Simulation summary

| Compound | Space group | Case | Theory | Remark | Result |
|---|---|---|---|---|---|
| rock-salt AgCl | Fm-3m | +1.5% shear strain between [001] and [110] | PBE | doubtful | orientationally averaged effective hole mass (harmonic average) 0.735 m_e |
| FeB-type LaSi | - | - | PBEsol | - | distance from La to its farthest first-shell neighbor 3.260 Å |
| ordered CdS0.5Se0.5 | P3m1 | - | Stillinger-Weber (force field) | - | ΔE relative to the Cm configuration 1.104 meV atom⁻¹ |
| AgNiZn | P-62m | - | PBE | doubtful: it includes the strain energy of another functional's geometry | formation energy from the elements 0.1 eV/atom |